According to r2SCAN meta-GGA, MgPd2Ag (Fm-3m) has a mean atomic volume of 16 A^3/atom.

At the TM level, Sc3Pd4Zn2 (C2/m) (remark: doubtful: the cell isn't fully relaxed) shows a mean atomic volume of 17 A^3/atom.

According to r2SCAN meta-GGA, Mg6TiO8 (Fm-3m) (-1% uniaxial strain along [001]) has a mean atomic volume of 10 A^3/atom.

According to HSE06 hybrid DFT, RbTlAg2Te2 (Pnnm) (P2/m order with 75% unlike pairs) has a mean atomic volume of 33 A^3/atom.

At the MACE-MPA-0+D3(BJ) (machine-learned potential) level, Ca3LaNP2 (Immm) shows a mean atomic volume of 23 A^3/atom.

According to r2SCAN-L, Cd3S2Te (Immm) has a mean atomic volume of 23 A^3/atom.

According to PET-MAD-S 1.6 (machine-learned potential), Rh3Zn2Sb (P-3m1) (-2.4% uniaxial strain along [11-20]) has a mean atomic volume of 14 A^3/atom.

According to MACE-MPA-0 (machine-learned potential), Nb3MoRu2 (P4/mmm) (-2% biaxial strain in the (001) plane) has a mean atomic volume of 16 A^3/atom.

According to r2SCAN meta-GGA, TiNiGe4 (F222) has a mean atomic volume of 16 A^3/atom.

At the DFT (PBEsol) level, ordered Sc2Te0.5Se2.5 (C2) (+2.4% uniaxial strain along [100]) shows a mean atomic volume of 25 A^3/atom.

At the r2SCAN meta-GGA level, layered double perovskite Cs4CdBi2Cl12 shows a mean atomic volume of 33 A^3/atom.

At the MACE-MPA-0 (machine-learned potential) level, Hg2CuTi-type Mn2CoGe (+3.6% uniaxial strain along [110]) shows a mean atomic volume of 12 A^3/atom.